Calculations on Ca2SiSe5 [Cm, #8] with r²SCAN yield a hole mass (harmonic mean over directions) of 0.716 m_e, a shear modulus (Hill average) of 10.90 GPa, a Young's modulus (Hill average) of 29.51 GPa, a Poisson's ratio (Hill average) of 0.353 and a longitudinal speed of sound in a polycrystal of 3.504 km/s.